Computed values

Task: estimate the HSE06 result for monoclinic ordered Mg₀.₇₅Zn₀.₂₅S₀.₅Se₀.₅ in Pm, no. 6.
Answer: formation energy referenced to the Pmn21 phases of Zn₂SSe and Mg₂SSe 14.71 meV atom⁻¹